DFT results

formula  system  functional  remark  result
underdense amorphous InGaZnO4 of density 4.75 g/cm³  Ga atom (neighbours O at 1.84, 1.84, 1.84 and 1.88 Å; nearest metal In at 2.94 Å; 4.23 Å from the defect) at an O vacancy holding one H (charge 0; as H on metal; the missing O was bonded to 2 In and 1 Ga; nearest metals Ga at 1.8 Å, In at 2.2 Å, In at 2.4 Å, Ga at 3.3 Å and Zn at 3.3 Å)  r2SCAN meta-GGA  a learned potential made the glass; it may ionize in a larger cell; this form is never the stable one in HSE06  local s spin magnetization inside the PAW sphere 0.012 electrons; atomic p spin population (PAW sphere) 0.009 electrons; d-projected spin population within the atomic PAW sphere 0.001 electrons
a-InZnO (In:Zn = 1:5)  In atom (neighbours O at 2.13, 2.15, 2.17, 2.23, 2.32 and 2.36 Å; nearest metal Zn at 3.15 Å; 5.19 Å from the defect) at an O vacancy holding one H (charge 0; as H on metal; the missing O was bonded to 1 In and 2 Zn; nearest metals In at 1.7 Å, Zn at 2.2 Å, Zn at 2.5 Å, Zn at 2.6 Å and Zn at 3.1 Å)  r2SCAN meta-GGA  a learned potential made the glass; this form is never the stable one in HSE06  local s spin magnetization inside the PAW sphere -0.001 electrons; atomic p spin population (PAW sphere) 0.000 electrons; d-projected spin population within the atomic PAW sphere 0.001 electrons
a-InGaO (In:Ga = 1:2)  O atom (neighbours Ga at 1.86 Å (which has 4 O), Ga at 1.86 Å (3 O), Ga at 1.95 Å (5 O); 2.84 Å from the defect) at an O vacancy (charge +1; the missing O was bonded to 3 Ga; nearest metals Ga at 1.9 Å, Ga at 2.0 Å, Ga at 2.5 Å, In at 3.2 Å and Ga at 3.3 Å)  HSE06 on r²SCAN geometries  a learned potential made the glass; it may ionize in a larger cell; this form is never the stable one in HSE06  local s spin magnetization inside the PAW sphere 0.007 electrons; atomic p spin population (PAW sphere) 0.035 electrons
amorphous In-Ga-Zn oxide (In:Ga:Zn = 1:2:1)  Ga atom (neighbours O at 1.80, 1.86 and 1.88 Å; H at 1.61 Å; nearest metal In at 3.02 Å; 1.61 Å from the defect) at an O vacancy holding one H (charge 0; as H on metal; the missing O was bonded to 1 In and 2 Ga; nearest metals Ga at 1.9 Å, In at 2.6 Å, Ga at 2.7 Å, In at 3.0 Å and In at 3.6 Å)  HSE06 on r²SCAN geometries  a learned potential made the glass; this form is never the stable one in HSE06  local s spin magnetization inside the PAW sphere 0.012 electrons; atomic p spin population (PAW sphere) 0.015 electrons; d-projected spin population within the atomic PAW sphere 0.002 electrons
Ga2O3 in the amorphous state  O atom (neighbours Ga at 1.86 Å (which has 5 O), Ga at 1.86 Å (5 O), Ga at 1.90 Å (5 O); H at 2.23 Å; 2.23 Å from the defect) at interstitial H (charge 0; as unbonded H; nearest metals Ga at 2.4 Å, Ga at 2.7 Å, Ga at 2.8 Å, Ga at 2.9 Å and Ga at 3.0 Å)  HSE06 on r²SCAN geometries  a learned potential made the glass; this form is never the stable one in HSE06  local s spin magnetization inside the PAW sphere 0.005 electrons; atomic p spin population (PAW sphere) 0.047 electrons
a-InGaO (In:Ga = 1:1)  In atom (neighbours O at 2.05, 2.06 and 2.08 Å; nearest metal In at 3.19 Å; 1.56 Å from the defect) with the most spin in its sphere at an O vacancy holding one H (charge 0; as H on metal; the missing O was bonded to 3 In and 1 Ga; nearest metals In at 1.6 Å, Ga at 2.2 Å, In at 2.3 Å, In at 3.3 Å and Ga at 3.6 Å)  r2SCAN meta-GGA  a learned potential made the glass; this form is never the stable one in HSE06  local s spin magnetization inside the PAW sphere 0.107 electrons; atomic p spin population (PAW sphere) 0.094 electrons; d-projected spin population within the atomic PAW sphere 0.006 electrons
a-GaZnO (Ga:Zn = 5:1)  O atom (neighbours Ga at 1.77 Å (which has 3 O), Ga at 1.89 Å (5 O); 2.58 Å from the defect) at an O vacancy holding one H (charge 0; as H on metal; the missing O was bonded to 3 Ga; nearest metals Ga at 1.7 Å, Ga at 1.8 Å, Ga at 2.4 Å, Ga at 3.4 Å and Ga at 3.7 Å)  r2SCAN meta-GGA  a learned potential made the glass; this form is never the stable one in HSE06  local s spin magnetization inside the PAW sphere 0.003 electrons; atomic p spin population (PAW sphere) 0.122 electrons
a-InGaO (In:Ga = 2:1)  Ga atom (neighbours O at 1.85, 1.90, 1.93, 1.94 and 2.02 Å; nearest metal In at 3.02 Å; 2.66 Å from the defect) at interstitial H (charge 0; as H on metal; nearest metals In at 2.1 Å, Ga at 2.7 Å, In at 2.8 Å, In at 3.2 Å and Ga at 3.2 Å)  LAK on r²SCAN geometries  a learned potential made the glass; the structure isn't a minimum in HSE06; this form is never the stable one in HSE06  local s spin magnetization inside the PAW sphere -0.003 electrons; atomic p spin population (PAW sphere) -0.003 electrons; d-projected spin population within the atomic PAW sphere 0.000 electrons